Crystal	Case	Theory	Remark	Vertical defect level above the valence band edge of amorphous HfO2, charge state +1 to 0 [eV]	Lattice relaxation energy following the vertical +1 → 0 transition [eV]	Vertical defect level above the valence band edge of amorphous HfO2, charge state 0 to +1 [eV]	Lattice relaxation energy following the vertical 0 → +1 transition [eV]	ΔQ (+1/0) [amu^½ Å]
Hf-site Nb near the a-HfO2/a-SiO2 interface	interface 2, depth 0.2 Å into a-HfO2, 7 oxygen neighbors	HSE06 hybrid DFT	one site in one model; this method missed its lab check; includes rebonding	4.30	1.19	1.94	1.18	4.2